DFT results

| Crystal | Symmetry | System | Theory | Defect formation enthalpy ΔH$_{f}$ [eV] |
|---|---|---|---|---|
| antiperovskite Ni$_{3}$InN | - | neutral vacant N site, N-rich | r²SCAN | 0.5 |
| NbPdTe$_{5}$ | Cmcm, no. 63 | neutral vacant Te site, Te-rich | r2SCAN+rVV10 | 1.6 |
| Lu$_{2}$ZnSe$_{4}$ | R-3m, no. 166 | neutral vacant Se site, Se-rich | r²SCAN | 3.8 |
| TiVInC | P6$_{3}$mc, no. 186 | neutral vacant C site, C-rich | PBEsol | 3.3 |